First-principles data

At the HSE06 on r2SCAN geometries level, a Ga atom (bonded to 4 O; 3.77 Å from the defect) at interstitial H (charge -1; as a hydroxyl; nearest metals Ga at 2.4 Å, Ga at 2.6 Å, Zn at 2.7 Å, Ga at 3.0 Å and Ga at 3.2 Å) in a-GaZnO (Ga:Zn = 5:1) (remark: such values missed their lab check; a learned potential made the glass; metals trap two of the electrons; includes a lasting rearrangement of the glass) shows a gallium-71 quadrupolar coupling C_Q of 25.6 MHz. According to transition-state theory on PBE0-D3(BJ), the gas-phase reaction GaH2(SiH3) → GaH + SiH4 (remark: not checked against measurements) has a log10 of the first-order rate coefficient at the high-pressure limit, in s⁻¹, at 300 °C of -0.8 and a log10 of the first-order rate coefficient at the high-pressure limit, in s⁻¹, at 400 °C of 1.2. At the r²SCAN level, CdSe:Cl (wurtzite, P6₃mc) with Cl replacing 1.39% of the Se atoms (2.4×10²⁰ cm⁻³) (periodic impurities in the neutral charge state, lattice vectors from r2SCAN+rVV10 before doping) (remark: not checked against measurements) shows a shift of the Fermi level relative to the conduction band edge due to spin-orbit coupling (rigid-band undoped host, same electron count) of 0.003 eV. At the ωB97X-D3(BJ) level, the reactant adduct in the vapor-phase protolysis step WBr2F3 + HF → WBrF4 + HBr (multiplicity: doublet) shows a length of the W–Br bond that is cleaved in the reaction of 2.49 Å, a Mayer bond order of the reaction's scissile W–Br bond of 0.95, a length of the H–F bond that is cleaved in the reaction of 0.95 Å, a Mayer bond order of the reaction's scissile H–F bond of 0.88, a W–F distance (bond formed in the reaction) of 2.35 Å and a Mayer bond order of the new W–F bond made by the reaction of 0.23. At the LAK on r2SCAN geometries level, cubic BN (F-43m) with O on 6.25% of the N sites (5.3×10²¹ cm⁻³) (periodic array of neutral dopants, at the undoped r2SCAN lattice, no spin-orbit coupling) (remark: not checked against measurements) shows a Fermi energy measured from the bottom of the conduction band for rigid filling of the undoped host bands with as many electrons of 1.097 eV and a g(E$_{F}$) of the undoped host in the rigid-band model at equal electron concentration of 8.2e+21 per eV per cm³. According to HSE06 on r2SCAN geometries, a Zn atom (bonded to 4 O and 1 H; to 4 O without the defect; 2.22 Å from the defect) at interstitial H (charge -1; as H on metal; nearest metals Zn at 1.7 Å, Zn at 1.7 Å, Zn at 2.2 Å, Zn at 2.8 Å and Zn at 3.4 Å) in a-GaZnO (Ga:Zn = 1:5) (remark: such values missed their lab check; a learned potential made the glass; usually not the lowest form at this charge; the sign means little, as η is near 1) has a ⁶⁷Zn quadrupole coupling constant (C_Q) of -25.5 MHz. At the r2SCAN+rVV10 level, an individual aluminum adatom on the surface of monolayer 1T-ZrS$_{2}$ (remark: may depend on the cell and k-mesh) shows a d$_{min}$(adatom–S) at the saddle point of the lowest-energy hopping path of 2.52 Å, an elevation above the unadsorbed surface's outermost atom at the activated state of the easiest hop of 1.73 Å, an atoms-in-molecules (AIM) charge at the saddle point of the minimum-barrier hop of 0.97 e and an unsigned Hirshfeld spin moment of the adatom in the transition state for the easiest hop of 0.00 μ_B. At the ωB97M-V/C-PCM//B3LYP-D4 level, aqueous-phase Si–F hydrolysis of Si(OH)$_{3}$-F by H2O (pure water, 4 explicit water molecules added, via the associative pathway) (remark: this method missed its lab check; the change with temperature is unreliable) shows a log10 of the per-bond transition state theory rate in s⁻¹ at 80 °C in pure H2O of -1.3 and a log10 of the per-bond transition state theory rate in s⁻¹ at 160 °C in pure H2O of -0.7. According to r2SCAN on HSE06 geometries, substitutional Hf on the Ga site ($\mathrm{Hf_{Ga}}$) in zinc blende GaP (defect charge -1, total spin 1, approximate point group C3v) has a total spin-up minus spin-down population of the Ga atoms of 0.49 electrons, a total spin-up minus spin-down population of the Hf atoms of 0.86 electrons and a total spin-up minus spin-down population of the P atoms of 0.65 electrons. At the HSE06 (partly with r2SCAN force constants) + T-matrix level, substitutional W on the C site ($\mathrm{W_{C}}$) in 4H-SiC (P6$_{3}$mc, hexagonal) (4H, hexagonal C site, q=+3, 1 unpaired e⁻, W displaced into a vacancy–interstitial pair-like geometry) (remark: not checked against measurements; the defect's scattering is probably a little low; a charged defect's resonance can depend on the cell's size; leaves out scattering by the defect's spin or reorientation; from a small supercell, whose images affect the defect strongly) shows a frequency of the lowest phonon-scattering resonance, sharp or broad, determined from scattering phase shifts of 2.6 THz. At the HSE06 on r2SCAN geometries level, a Zn atom (bonded to 4 O; 3.25 Å from the defect) at an O vacancy (charge 0; the missing O was bonded to 3 Ga; nearest metals Ga at 1.4 Å, Ga at 1.9 Å, Ga at 2.7 Å, Zn at 3.2 Å and Ga at 3.5 Å) in a-GaZnO (Ga:Zn = 2:1) (remark: such values missed their lab check; a learned potential made the glass) shows a ⁶⁷Zn quadrupole coupling constant (C_Q) of 13.3 MHz. At the r²SCAN level, an O atom (bonded to 1 In and 2 Ga; 3.76 Å from the defect) at interstitial H (charge -1; as H on metal; nearest metals Zn at 1.7 Å, Ga at 1.7 Å, Zn at 2.6 Å, Ga at 3.2 Å and In at 3.3 Å) in In-Ga-Zn oxide (amorphous, 1:1:2 metal atomic ratio) (remark: such values missed their lab check; a learned potential made the glass; usually not the lowest form at this charge; includes a lasting rearrangement of the glass) shows a C_Q(¹⁷O) of 5.41 MHz and a η (EFG) of 0.49.